Relaxed structures from a DFT study of HCOOH adsorbed on bare In0.5Ga0.5As(110)

They can include metastable forms and reference structures, such as a clean host or a free molecule. Learned potentials proposed many of the starting structures, and made any amorphous part.

A slab (As30CGa15H2In15O2), relaxed in r2SCAN+rVV10 with the first 24 atoms held:
65
Lattice="10.1604 0 0 -0.0606 14.3474 0 0 0 26" pbc="T T F"
As 9.29 2.441 5
As 2.495 7.223 5.001
As 5.863 12.005 5.002
As 2.868 0.101 5.187
As 6.235 4.884 5.186
As 9.6 9.665 5.185
In 0.324 0.246 5.726
In 3.692 5.027 5.726
In 7.057 9.808 5.729
Ga 7.025 2.679 5.833
Ga 0.23 7.46 5.834
Ga 3.598 12.243 5.835
As 5.894 1.146 7.337
In 0.028 3.471 7.277
As 9.26 5.927 7.338
In 3.393 8.253 7.279
As 2.467 10.711 7.339
In 6.761 13.036 7.279
Ga 3.418 1.101 7.382
Ga 6.785 5.884 7.382
Ga -0.008 10.668 7.379
As 2.648 3.445 7.492
As 6.013 8.226 7.495
As 9.381 13.01 7.493
As 5.928 4.759 9.434
As 9.29 9.552 9.432
As 2.5 14.337 9.442
In 6.85 2.3 9.49
As 9.474 2.275 9.534
Ga 3.443 4.682 9.488
As 2.679 7.05 9.534
In 0.053 7.097 9.481
Ga 6.808 9.478 9.481
As 6.043 11.842 9.541
In 3.418 11.881 9.483
Ga 0.015 14.256 9.485
As 2.539 3.512 11.48
As 5.899 8.296 11.465
As 9.29 13.112 11.477
As 6.07 1.024 11.648
Ga 0.074 3.46 11.59
As 9.443 5.807 11.624
Ga 3.433 8.236 11.59
As 2.623 10.575 11.616
Ga 6.833 13.042 11.579
In 3.438 1.05 11.713
In 6.817 5.843 11.683
In -0.002 10.647 11.684
Ga 7.147 2.614 13.139
Ga 0.337 7.384 13.133
Ga 3.629 12.16 13.138
In 3.673 5.039 13.237
In 7.059 9.771 13.241
In 0.244 0.191 13.379
As 5.988 12.092 13.713
As 9.488 2.616 13.771
As 2.68 7.383 13.785
As 6.144 4.662 13.964
As 9.523 9.442 13.973
As 2.709 14.215 13.986
O 9.045 13.512 14.992
H 6.804 13.182 15.514
C 8.44 14.034 15.922
O 7.203 13.779 16.224
H 8.954 0.427 16.592

A slab (As30CGa15H2In15O2), relaxed in r2SCAN+rVV10 with the first 24 atoms held:
65
Lattice="10.1604 0 0 -0.0606 14.3474 0 0 0 26" pbc="T T F"
As 9.29 2.441 5
As 2.495 7.223 5.001
As 5.863 12.005 5.002
As 2.868 0.101 5.187
As 6.235 4.884 5.186
As 9.6 9.665 5.185
In 0.324 0.246 5.726
In 3.692 5.027 5.726
In 7.057 9.808 5.729
Ga 7.025 2.679 5.833
Ga 0.23 7.46 5.834
Ga 3.598 12.243 5.835
As 5.894 1.146 7.337
In 0.028 3.471 7.277
As 9.26 5.927 7.338
In 3.393 8.253 7.279
As 2.467 10.711 7.339
In 6.761 13.036 7.279
Ga 3.418 1.101 7.382
Ga 6.785 5.884 7.382
Ga -0.008 10.668 7.379
As 2.648 3.445 7.492
As 6.013 8.226 7.495
As 9.381 13.01 7.493
As 5.931 4.768 9.438
As 9.29 9.549 9.434
As 2.496 14.331 9.436
In 6.859 2.316 9.469
As 9.481 2.275 9.533
Ga 3.449 4.687 9.484
As 2.672 7.05 9.533
In 0.045 7.088 9.489
Ga 6.806 9.472 9.487
As 6.05 11.84 9.549
In 3.425 11.878 9.482
Ga 0.01 14.256 9.489
As 2.546 3.523 11.473
As 5.9 8.274 11.464
As 9.273 13.097 11.498
As 6.095 1.054 11.602
Ga 0.082 3.455 11.593
As 9.429 5.795 11.634
Ga 3.435 8.229 11.588
As 2.63 10.572 11.616
Ga 6.804 13.066 11.59
In 3.477 1.071 11.67
In 6.799 5.807 11.723
In 0.005 10.633 11.688
Ga 0.337 7.37 13.134
Ga 3.665 12.15 13.124
In 0.311 0.292 13.25
In 7.049 9.755 13.238
Ga 7.093 2.49 13.329
In 3.673 5.028 13.258
As 6.014 12.089 13.742
As 9.503 2.632 13.778
As 2.678 7.379 13.783
As 2.727 14.219 13.947
As 6.13 4.647 14.005
As 9.515 9.428 13.971
O 6.651 1.104 14.799
H 5.928 13.453 15.688
C 5.915 0.974 15.771
H 5.434 1.815 16.28
O 5.588 14.166 16.302

A slab (As30CGa15H2In15O2), relaxed in r2SCAN+rVV10 with the first 24 atoms held:
65
Lattice="10.1604 0 0 -0.0606 14.3474 0 0 0 26" pbc="T T F"
As 9.29 2.441 5
As 2.495 7.223 5.001
As 5.863 12.005 5.002
As 2.868 0.101 5.187
As 6.235 4.884 5.186
As 9.6 9.665 5.185
In 0.324 0.246 5.726
In 3.692 5.027 5.726
In 7.057 9.808 5.729
Ga 7.025 2.679 5.833
Ga 0.23 7.46 5.834
Ga 3.598 12.243 5.835
As 5.894 1.146 7.337
In 0.028 3.471 7.277
As 9.26 5.927 7.338
In 3.393 8.253 7.279
As 2.467 10.711 7.339
In 6.761 13.036 7.279
Ga 3.418 1.101 7.382
Ga 6.785 5.884 7.382
Ga -0.008 10.668 7.379
As 2.648 3.445 7.492
As 6.013 8.226 7.495
As 9.381 13.01 7.493
As 5.928 4.757 9.434
As 9.289 9.551 9.431
As 2.5 14.339 9.443
In 6.849 2.298 9.491
As 9.473 2.278 9.535
Ga 3.443 4.681 9.489
As 2.676 7.048 9.533
In 0.051 7.095 9.482
Ga 6.806 9.48 9.479
As 6.045 11.845 9.546
In 3.42 11.883 9.483
Ga 0.015 14.261 9.483
As 2.536 3.513 11.482
As 5.896 8.287 11.455
As 9.292 13.119 11.476
As 6.07 1.026 11.65
Ga 0.071 3.457 11.598
As 9.442 5.809 11.628
Ga 3.43 8.236 11.586
As 2.626 10.577 11.617
Ga 6.837 13.046 11.587
In 3.438 1.051 11.715
In 6.816 5.836 11.686
In 0 10.654 11.675
Ga 7.149 2.608 13.149
Ga 0.338 7.388 13.133
Ga 3.635 12.159 13.143
In 3.671 5.039 13.24
In 7.034 9.782 13.221
In 0.24 0.205 13.379
As 5.993 12.111 13.732
As 9.488 2.621 13.781
As 2.679 7.387 13.784
As 6.141 4.66 13.968
As 9.503 9.446 13.957
As 2.707 14.213 13.989
O 9.078 13.46 14.957
H 7.251 12.308 15.729
C 9.08 12.684 15.901
O 8.003 12.101 16.351
H 9.978 12.413 16.465

A slab (As30CGa15H2In15O2), relaxed in r2SCAN+rVV10 with the first 24 atoms held:
65
Lattice="10.1604 0 0 -0.0606 14.3474 0 0 0 26" pbc="T T F"
As 9.29 2.441 5
As 2.495 7.223 5.001
As 5.863 12.005 5.002
As 2.868 0.101 5.187
As 6.235 4.884 5.186
As 9.6 9.665 5.185
In 0.324 0.246 5.726
In 3.692 5.027 5.726
In 7.057 9.808 5.729
Ga 7.025 2.679 5.833
Ga 0.23 7.46 5.834
Ga 3.598 12.243 5.835
As 5.894 1.146 7.337
In 0.028 3.471 7.277
As 9.26 5.927 7.338
In 3.393 8.253 7.279
As 2.467 10.711 7.339
In 6.761 13.036 7.279
Ga 3.418 1.101 7.382
Ga 6.785 5.884 7.382
Ga -0.008 10.668 7.379
As 2.648 3.445 7.492
As 6.013 8.226 7.495
As 9.381 13.01 7.493
As 5.931 4.764 9.435
As 9.293 9.556 9.441
As 2.499 14.333 9.439
In 6.849 2.305 9.486
As 9.475 2.273 9.537
Ga 3.446 4.687 9.485
As 2.669 7.047 9.523
In 0.046 7.098 9.484
Ga 6.809 9.481 9.478
As 6.039 11.842 9.536
In 3.413 11.872 9.492
Ga 0.013 14.25 9.491
As 2.542 3.524 11.482
As 5.908 8.313 11.45
As 9.262 13.082 11.485
As 6.074 1.019 11.634
Ga 0.076 3.46 11.594
As 9.447 5.809 11.64
Ga 3.447 8.246 11.552
As 2.63 10.582 11.638
Ga 6.797 13.014 11.603
In 3.448 1.065 11.694
In 6.815 5.859 11.683
In -0.003 10.621 11.716
Ga 7.135 2.605 13.131
Ga 3.7 12.167 13.139
In 0.302 0.259 13.242
Ga 0.305 7.406 13.159
In 3.692 5.027 13.251
In 6.944 9.756 13.338
As 2.675 7.373 13.74
As 9.476 2.606 13.786
As 6.038 12.162 13.786
As 6.162 4.664 13.967
As 9.468 9.438 13.994
As 2.71 14.22 13.967
H 4.666 8.288 14.85
O 5.617 8.496 15.042
C 6.019 7.792 16.139
H 7.086 7.976 16.322
O 5.298 7.097 16.781
